Calculated properties

* Ag7Cu3 (P4/mmm): r2SCAN cell volume per atom 15.5 A^3/atom
* SiSn (P63mc): PBEsol cell volume per atom 26.9 A^3/atom
* FePt2 (P-62m): PBEsol cell volume per atom 14.1 A^3/atom
* orthorhombic MnAl6: PBEsol cell volume per atom 15.1 A^3/atom